formula & space group & method & shear modulus (VRH average) [GPa] & VRH-averaged elastic modulus E [GPa] & isotropic Poisson ratio (VRH) & speed of sound (longitudinal, polycrystalline) [km s⁻¹] & vt (polycrystal) [km s⁻¹] & Debye temperature (elastic) [K] \\
\hline
Mo3 Ta3 W2 & Immm, No. 71 & PET-OMat-S (machine-learned potential) & 88.91 & 237.6 & 0.336 & 4.912 & 2.441 & 319.3 \\